Simulation summary

When the point defect In_{Ag} (next to 5 Ag and 5 Sc) in Sc₂AuAg₃ in P4mm, tetragonal (1 out of 12) is calculated with r²SCAN, the substitution energy E_sub is -0.2 eV.